Calculated properties

Q: What does r2SCAN+SOC give for a neutral Sc vacancy in Sc2HfRu3 (P4/mmm) (24-atom cell)?
A: The density of states within about 0.4 eV of the Fermi level is 0.826 states/eV per atom.

Task: estimate the DFT-PBEsol result for Cu at the Ni position (site 2 of 3) in MgHf$_{2}$Ni$_{9}$ (C2/m, No. 12) (1 in every 27 substituted).
Answer: density of states within about 0.4 eV of the Fermi level 1.009 states/eV per atom and largest spin moment on one atom 0.000 μB

Task: estimate the TM result for a neutral B interstitial in AuAg4In7 (Amm2) (24-atom cell).
Answer: density of states within about 0.4 eV of the Fermi level 0.353 states/eV per atom

Q: What does r2SCAN+SOC give for Ti$_{2}$MnIr$_{2}$CuGa$_{2}$ (P$\bar{4}$m2, No. 115)?
A: The density of states within about 0.4 eV of the Fermi level is 0.348 states/eV per atom.

Task: estimate the WC result for TiS (P63/mmc).
Answer: density of states within about 0.4 eV of the Fermi level 0.562 states/eV per atom

Q: What does optB88-vdW give for a neutral La antisite on the In site (11-fold site) in LaRuIn$_{5}$ (P4/mmm, No. 123) (supercell size: 28 atoms)?
A: The density of states within about 0.4 eV of the Fermi level is 0.455 states/eV per atom.

Q: What does TASK give for BaNi$_{4}$Ga$_{6}$ (P$\bar{6}$m2, No. 187)?
A: The density of states within about 0.4 eV of the Fermi level is 0.366 states/eV per atom.

Task: estimate the DFT-r2SCAN result for Mo at the Ti position (site 1 of 3) in HfTi$_{3}$C$_{2}$N$_{2}$ (P4mm, No. 99) (1 in every 12 substituted).
Answer: density of states within about 0.4 eV of the Fermi level 0.307 states/eV per atom

Q: What does DFT-PBEsol give for Pb at the Al position (site 3 of 4) in Al$_{4}$Hf$_{2}$ZrC$_{6}$ (R3m, No. 160) (1 in every 16 substituted)?
A: The density of states within about 0.4 eV of the Fermi level is 0.132 states/eV per atom.

Task: estimate the DFT (LDA) result for Pb substituting for In (site 1 of 2) in In3Te4 (R-3m) (1 in 12).
Answer: density of states within about 0.4 eV of the Fermi level 0.254 states/eV per atom

Task: estimate the r2SCAN-L result for Rh at the Al position in B8 AlP (1 in every 24 substituted).
Answer: density of states within about 0.4 eV of the Fermi level 0.149 states/eV per atom

Q: What does DFT-HSE06 give for Ta3WRu2 (P4/mmm)?
A: The density of states within about 0.4 eV of the Fermi level is 0.572 states/eV per atom.